Calculated properties

Formula; Case; Theory; Remark; Result
S-modified Mo(110) (1.2 S nm⁻² added to the bare surface); recoil ejection of MoS from the surface, outward normal recoil on the MoS moiety as a whole, bridging ligands shared with neighbours included, surface coordination 10 Mo-Mo/3 S-Mo, Mo 1.66 Å down from the highest atom, 0.84 nm² surface cell, 0 K, 10.77 eV, one trajectory, ejecta defined as the kicked atoms with ligands still bound, less any that have separated; r²SCAN molecular dynamics; -; "restoring force acting on the outgoing fragment, t = 14.31 fs 5.07 eV/Å; restoring force acting on the outgoing fragment, t = 28.76 fs 5.04 eV/Å; restoring force acting on the outgoing fragment, t = 47.12 fs 3.68 eV/Å; restoring force acting on the outgoing fragment, t = 69.28 fs 3.39 eV/Å; restoring force acting on the outgoing fragment, t = 101.69 fs 4.30 eV/Å; restoring force acting on the outgoing fragment, t = 169.54 fs 1.81 eV/Å"
O-modified W(110) (4.7 O nm⁻² added to the bare surface); recoil ejection of WO2 from the surface, outward normal recoil on the WO2 moiety as a whole, bridging ligands shared with neighbours included, surface coordination 10 W-W/4 O-W, W 1.15 Å down from the highest atom, 0.85 nm² surface cell, 0 K, 14.04 eV, one trajectory, ejecta defined as the kicked atoms with ligands still bound, less any that have separated; r²SCAN molecular dynamics; -; "restoring force acting on the outgoing fragment, t = 197.74 fs 0.56 eV/Å; restoring force acting on the outgoing fragment, t = 239.72 fs -1.52 eV/Å; restoring force acting on the outgoing fragment, t = 308.58 fs 0.12 eV/Å"
a-InGaZnO4 with each replaced O exchanged for 2 F, 7.7 per nm², starting from the bare surface; recoil ejection of In from the surface, kick along the outward normal to the In atom, which has 2 In-O and 4 In-F bonds to the surface and lies 1.78 Å below the highest atom, 1.16 nm² cell at 0 K, one trajectory after a recoil of 8.822 eV, the departing fragment being the kicked atoms with any ligands that hung on them, less any that have broken away; r²SCAN molecular dynamics; "may be off, as the trajectory didn't conserve energy well; a learned potential made the glass"; "restoring force acting on the outgoing fragment, t = 226.31 fs -3.54 eV/Å; restoring force acting on the outgoing fragment, t = 271.31 fs -1.33 eV/Å"
(100) face of silicon, 2×1 reconstructed and covered with one hydrogen per dimer atom, after 0.8 hydrogen atoms per square nanometer are swapped for bromine; recoil ejection of SiBr from the surface, kick along the outward normal to the group SiBr as a whole, which has 3 Si-Si bonds to the surface and whose Si lies 2.08 Å below the highest atom, 1.18 nm² cell at 0 K, one trajectory after a recoil of 19.06 eV, the departing fragment being the kicked atoms with any ligands that hung on them, less any that have broken away; r²SCAN molecular dynamics; -; "restoring force acting on the outgoing fragment, t = 72.03 fs 1.67 eV/Å; restoring force acting on the outgoing fragment, t = 85.81 fs 1.38 eV/Å; restoring force acting on the outgoing fragment, t = 98.13 fs 1.09 eV/Å"